r²SCAN predicts that NiAu4Cu2 (space group I4/mmm) has a density of states within about 0.4 eV of the Fermi level of 0.440 states/eV per atom. optB88-vdW gives Pd_Cu in Al3 Cu1 Nb2 (space group P63/mmc, hexagonal) (25% Pd doping) a density of states within about 0.4 eV of the Fermi level of 0.391 states/eV per atom. HSE predicts that Ga_Ti in hexagonal titanium diboride (1 out of 8) has a density of states within about 0.4 eV of the Fermi level of 0.108 states/eV per atom. MS-B86bl predicts that Ag1 Pd12 Y3 (space group P4/mmm, tetragonal) has a density of states within about 0.4 eV of the Fermi level of 0.732 states/eV per atom.